First-principles data

According to HSE12s, the (100) surface plane of Ni₂Co₂Ru [#12] (10.8-Å-thick slab) has a calculated VBM–CBM gap of 0.0 eV.
According to hybrid DFT (HSE06), the (110) surface plane of GaCoSc₂ [#225] (9.0-Å-thick slab) (remark: not the ground state) has a calculated VBM–CBM gap of 0.0 eV.
At the hybrid DFT (HSE06) level, the (100) surface plane of AlCoLa [#14] (9.4-Å-thick slab) shows a calculated VBM–CBM gap of 0.0 eV.
At the hybrid DFT (HSE06) level, the (010) surface plane of RhTa₅ [#65] (20.3-Å-thick slab) shows a calculated VBM–CBM gap of 0.0 eV.
At the hybrid DFT (HSE06) level, the (110) surface plane of ZnPb₃STe₃ [#38] (10.3-Å-thick slab) shows a calculated VBM–CBM gap of 1.6 eV.
According to DFT (r2SCAN), a (11-20) film of Mg2Pd3Sb (about 9 Å thick (on the ordered crystal's own axes), with Ca for the outermost Mg) has a calculated VBM–CBM gap of 0.0 eV.
At the SCAN level, Zr₂Sc₂Se₃S₃ [#6] shows a calculated VBM–CBM gap of 0.0 eV.
At the PBEsol+DMFT level, the (110) surface plane of AlPtFeHf [#216] (10.9-Å-thick slab) shows a calculated VBM–CBM gap of 0.0 eV.